Computed values

Calculations on AgSnSeI (P3m1) with DFT (r2SCAN) yield a theoretical band gap of 1.17 eV.